First-principles data

We ran LDA on Ge2As2Te5 [P-3m1] (-1.5% uniaxial strain along [11-20]) (remark: without LO-TO splitting) and found that its highest-frequency Γ mode without LO–TO splitting is 198 cm^-1.
When SnGe2SiS8 [P-4] is calculated with PBEsol (remark: without LO-TO splitting), the highest-frequency Γ mode without LO–TO splitting is 528 cm^-1.
We ran Stillinger-Weber (force field) on Cd4Hg2S3TeSe2 [Cm] (-3.6% biaxial strain in the (001) plane) (remark: without LO-TO splitting) and found that its highest-frequency Γ mode without LO–TO splitting is 363 cm^-1.
When Mn2FeSi [F-43m] (on the lattice of Mn2FeGe) is calculated with HSE06 (remark: doubtful; without LO-TO splitting), the highest-frequency Γ mode without LO–TO splitting is 237 cm^-1.